{"formula": "orthorhombic Ba2SrAg(0 1 0) surface", "sg": "Pnma", "case": "11.1 Å thick", "xc": "LDA", "remark": "doubtful: it includes the strain energy of another functional's geometry", "surface formation energy [J/m^2]": 0.41}
{"formula": "tetragonal LaAu2Zn2(1 0 0) surface", "sg": "I4/mmm", "case": "8.2 Å thick", "xc": "r2SCAN+SOC", "remark": "doubtful: it includes the strain energy of another functional's geometry", "surface formation energy [J/m^2]": 1.13}
{"formula": "Ru3CuAl2", "sg": "P-3m1", "case": "(10-10) surface, 3.6 Å film", "xc": "BEEF-vdW", "remark": "doubtful: it includes the strain energy of another functional's geometry", "surface formation energy [J/m^2]": 2.37}
{"formula": "rhombohedral TaMo6(0001) surface", "sg": "R-3m", "case": "19.1 Å thick", "xc": "EAM (force field)", "surface formation energy [J/m^2]": 2.67}
{"formula": "rhombohedral Co2AgAl4(11-20) surface", "sg": "R3m", "case": "4.2 Å thick", "xc": "EAM (force field)", "surface formation energy [J/m^2]": 1.35}
{"formula": "monoclinic Y5SiSe5(0 1 0) surface", "sg": "C2/m", "case": "8.5 Å thick", "xc": "HISS", "remark": "doubtful: it includes the strain energy of another functional's geometry", "surface formation energy [J/m^2]": 0.59}
{"formula": "tetragonal lithium yttrium tetrafluoride(0 0 1) surface", "case": "13.3 Å thick", "xc": "vdW-DF-cx", "remark": "doubtful: it includes the strain energy of another functional's geometry", "surface formation energy [J/m^2]": 0.85}
{"formula": "cubic Rb2KRhF6(1 1 0) surface", "sg": "Fm-3m", "case": "6.3 Å thick", "xc": "HSE06", "surface formation energy [J/m^2]": 0.31}
{"formula": "orthorhombic SrAuAg(1 1 0) surface", "sg": "Pnma", "case": "4.0 Å thick", "xc": "SG4", "remark": "doubtful: it includes the strain energy of another functional's geometry", "surface formation energy [J/m^2]": 0.85}
{"formula": "hexagonal CsRbY2Se4(11-20) surface", "sg": "P-6m2", "case": "8.4 Å thick", "xc": "PBEsol", "surface formation energy [J/m^2]": 0.52}
{"formula": "tetragonal Be2SnSiP4(1 0 0) surface", "sg": "I-4", "case": "5.2 Å thick", "xc": "PET-OMat-S+D3(BJ) (machine-learned potential)", "surface formation energy [J/m^2]": 1.18}
{"formula": "cubic MgInBi(1 1 0) surface", "sg": "F-43m", "case": "9.9 Å thick", "xc": "HSE06", "remark": "doubtful: it includes the strain energy of another functional's geometry", "surface formation energy [J/m^2]": 0.52}
{"formula": "rhombohedral Ba4N2HBr(11-20) surface", "sg": "R-3m", "case": "8.0 Å thick", "xc": "LDA", "remark": "doubtful: it includes the strain energy of another functional's geometry", "surface formation energy [J/m^2]": 0.63}
{"formula": "tetragonal Zr4N3(1 0 0) surface", "sg": "I4/mmm", "case": "9.1 Å thick", "xc": "HSE06", "remark": "doubtful: it includes the strain energy of another functional's geometry", "surface formation energy [J/m^2]": 1.60}
{"formula": "D023 zirconium trialuminide(1 0 0) surface", "case": "4.0 Å thick", "xc": "r2SCAN", "surface formation energy [J/m^2]": 1.81}
{"formula": "Mg2LaZn2", "sg": "I4/mmm", "case": "(100) surface, 4.3 Å film", "xc": "LDA", "remark": "doubtful: it includes the strain energy of another functional's geometry", "surface formation energy [J/m^2]": 1.02}